Computed values

Task: estimate the r²SCAN result for La2Ir2Ga (C2/c).
Answer: quadrupole coupling size (Ir) 745 MHz and highest NQR line (Ir) 404 MHz

Q: What does r²SCAN give for Sr2Au4Zn2Ga (I4/mmm)?
A: The quadrupole coupling size (Au) is 358 MHz and the highest NQR line (Au) is 179 MHz.

Q: What does r2SCAN+U give for tetragonal Nb1 O4 Ti1 (I-4m2, #119)?
A: The quadrupole coupling size (Nb) is 32.6 MHz and the highest NQR line (Nb) is 5.43 MHz.

Task: estimate the r²SCAN result for tetragonal Ca2 Ga4 Ir1 Pd3 (P-4m2, #115).
Answer: quadrupole coupling size (Ir) 285 MHz and highest NQR line (Ir) 142 MHz

Q: What does r²SCAN give for Nb2Ir2InBi (I-42d)?
A: The quadrupole coupling size (Ir) is 238 MHz and the highest NQR line (Ir) is 134 MHz.

Task: estimate the r²SCAN result for tetragonal Ni1 Pt4 Sb3 Sr2 (P-4m2, #115).
Answer: quadrupole coupling size (Ni) 4.06 MHz and highest NQR line (Ni) 2.14 MHz

Task: estimate the r²SCAN result for hexagonal Ir1 La1 (P63/mmc, #194).
Answer: quadrupole coupling size (Ir) 876 MHz and highest NQR line (Ir) 438 MHz

Q: What does r²SCAN give for tetragonal In1 Pt1 Ru1 Zr1 (I-4m2, #119)?
A: The quadrupole coupling size (Ru) is 13.3 MHz, the highest NQR line (Ru) is 4.00 MHz, the field gradient Vzz (Pt) is 8.93 ×10²¹ V/m² and the field gradient's asymmetry (Pt) is 0.00.

Task: estimate the r²SCAN result for orthorhombic Ac1 Np1 O2 P1 (Cmcm, #63).
Answer: quadrupole coupling size (O) 0.293 MHz and highest NQR line (O) 0.086 MHz

Task: estimate the r²SCAN result for tetragonal Au1 Nb1 Zn2 (P4/mmm, #123).
Answer: quadrupole coupling size (Au) 89.3 MHz and highest NQR line (Au) 44.6 MHz

Q: What does r²SCAN give for Mg3Ir2PdIn3 (P-62m)?
A: The quadrupole coupling size (Ir) is 66.3 MHz and the highest NQR line (Ir) is 33.1 MHz.

Q: What does r2SCAN+rVV10 give for monoclinic Au1 P1 Rb1 S1 Se2 (C2/m, #12)?
A: The quadrupole coupling size (Au) is 637 MHz and the highest NQR line (Au) is 318 MHz.